Calculated properties

Q: What does HLE17 give for monoclinic Ba2CN2Cl2 in C2/m (remark: doubtful)?
A: The harmonic average of the effective mass of holes over crystal directions is 3.560 m0.

Q: What does r2SCAN+D3(BJ) give for monoclinic In4S2Se3Te in Pm (remark: doubtful: the gap is so narrow that the bands may be inverted)?
A: The harmonic average of the effective mass of holes over crystal directions is 0.470 m0.

Task: estimate the TASK result for orthorhombic B6NP5 in Pmm2 ((001)-plane biaxial strain: +3%, cell clamped out of plane).
Answer: harmonic average of the effective mass of holes over crystal directions 0.257 m0 and median optical transition energy 6.885 eV

Q: What does r2SCAN+rVV10 give for rhombohedral beryllium zinc sulfide (Be2Zn5S7) in R3m (biaxially strained by +3% in the (0001) plane)?
A: The harmonic average of the effective mass of holes over crystal directions is 0.569 m0, the E_strained − E_unstrained is 16.36 meV atom⁻¹ and the average in-plane stress (tensile positive) is 4.668 GPa.

Task: estimate the WC result for orthorhombic SrTaNO2 in Pmc2_1 (-2% uniaxial strain parallel to [010]) (remark: doubtful).
Answer: harmonic average of the effective mass of holes over crystal directions 0.759 m0

Q: What does rev-vdW-DF2 give for triclinic H2AlCl5 in P1 (remark: doubtful)?
A: The harmonic average of the effective mass of holes over crystal directions is 4.447 m0.

Q: What does rVV10 give for trigonal palladium tantalum sulfide (Pd3Ta2S8) in P-3m1 (remark: doubtful)?
A: The harmonic average of the effective mass of holes over crystal directions is 1.712 m0.

Task: estimate the SCAN+rVV10 result for trigonal ordered MgS0.125Se0.875 in P3m1 ((0001)-plane biaxial strain: -4.5%, cell clamped out of plane).
Answer: harmonic average of the effective mass of holes over crystal directions 0.774 m0

Task: estimate the r²SCAN result for orthorhombic Cu4Ca2SiGeS8 in Amm2.
Answer: harmonic average of the effective mass of holes over crystal directions 0.850 m0

Task: estimate the GGA-PBEsol result for B1 sodium chloride ((110)-plane biaxial strain: +2.25%, cell clamped out of plane).
Answer: harmonic average of the effective mass of holes over crystal directions 1.427 m0, E_strained − E_unstrained 3.983 meV atom⁻¹ and average in-plane stress (tensile positive) 1.226 GPa

Task: estimate the TPSS result for orthorhombic MgSnPAs in I2_12_12_1.
Answer: harmonic average of the effective mass of holes over crystal directions 0.225 m0

Q: What does TASK give for tetragonal YTaN2O in P4mm (remark: doubtful)?
A: The harmonic average of the effective mass of holes over crystal directions is 0.634 m0.

Q: What does WC give for Pb2SiS4 in P21/m (remark: doubtful)?
A: The harmonic average of the effective mass of holes over crystal directions is 0.618 m0.

Task: estimate the r²SCAN result for hexagonal Li2Ba2SbBi in P-6m2 (applied [0001]–[11-20] shear of +1.5%).
Answer: harmonic average of the effective mass of holes over crystal directions 0.251 m0, E_strained − E_unstrained 0.636 meV atom⁻¹ and shear stress component 0.396 GPa

Task: estimate the MVS result for trigonal La2SiBr2 in P-3m1.
Answer: harmonic average of the effective mass of holes over crystal directions 1.059 m0

Q: What does r2SCAN+D3(BJ) give for BiSbSeTe2 in R3m?
A: The harmonic average of the effective mass of holes over crystal directions is 0.229 m0, the Voigt–Reuss–Hill shear modulus is 20.31 GPa, the Young's modulus E in the Hill approximation is 50.30 GPa, the single-crystal elastic constant C11 is 79.22 GPa and the single-crystal elastic constant C12 is 20.65 GPa.

Q: What does HSE give for tetragonal Li2MgSiS4 in I-4 (biaxially strained by +1% in the (001) plane) (remark: doubtful)?
A: The harmonic average of the effective mass of holes over crystal directions is 1.254 m0.

Task: estimate the r²SCAN result for hexagonal rubidium potassium barium antimonide (RbKBa2Sb2) in P-6m2.
Answer: harmonic average of the effective mass of holes over crystal directions 0.208 m0

Task: estimate the r²SCAN result for monoclinic Ir2Sn2SeS in Pc (biaxially strained by +1.2% in the (010) plane) (remark: doubtful).
Answer: harmonic average of the effective mass of holes over crystal directions 0.313 m0

Task: estimate the GGA-PBEsol result for monoclinic V2OH2F2 in C2/c (applied [010]–[001] shear of +1.2%) (remark: doubtful).
Answer: harmonic average of the effective mass of holes over crystal directions 4.634 m0

Task: estimate the r2SCAN+D3(BJ)-ATM result for C5H4N2O2 in P21/m (remark: doubtful).
Answer: harmonic average of the effective mass of holes over crystal directions 8.159 m0

Q: What does r²SCAN give for monoclinic C6H10O6 in C2 (pressure: 6 GPa)?
A: The harmonic average of the effective mass of holes over crystal directions is 1.869 m0.

Q: What does PBEsol+SOC give for tetragonal GdAuOSe in P4/nmm (remark: doubtful: the gap is so narrow that the bands may be inverted)?
A: The harmonic average of the effective mass of holes over crystal directions is 0.204 m0.

Q: What does r²SCAN give for tetragonal barium lead telluride (BaPbTe2) in P4/mmm (remark: doubtful)?
A: The harmonic average of the effective mass of holes over crystal directions is 0.496 m0.